Crystal  Symmetry  System  Method  Result  experimental value
niobium disulphide  P42/mnm, No. 136  (101)-oriented surface, 8.7 Å film  PET-OMAD-S (machine-learned potential)  surface energy 0.61 J/m2  -
antimonselite (antimony(III) selenide)  -  -  rev-vdW-DF2  formation energy -0.27 eV/atom  formation enthalpy = -127.7 kJ/mol, or -0.2647 eV/atom (298 K)